Calculated properties

* V$_{5}$Tl$_{2}$O$_{13}$ (space group I4mm): r2SCAN+U nearest neighbours (V–O) 1.60 Å, nearest neighbours (Tl–O) 3.01 Å
* Tl$_{3}$Tm (space group Pm$\bar{3}$m): r2SCAN nearest neighbours (Tm–Tl) 3.32 Å
* EuNb6Cl18 (space group R-3): r2SCAN+rVV10 nearest neighbours (Nb–Cl) 2.43 Å, nearest neighbours (Eu–Cl) 2.78 Å
* Ti$_{5}$Si$_{2}$Te$_{2}$ (space group Cmce): r2SCAN nearest neighbours (Si–Si) 2.42 Å, nearest neighbours (Ti–Si) 2.56 Å, nearest neighbours (Ti–Te) 2.78 Å